First-principles data

We ran MACE-MPA-0 (machine-learned potential) on In3Ti3AlAs7 (space group R3m) and found that its cell volume per atom is 25.5 Å³ per atom.
When TaIrAl (space group #189) is calculated with r²SCAN, the cell volume per atom is 15.5 Å³ per atom.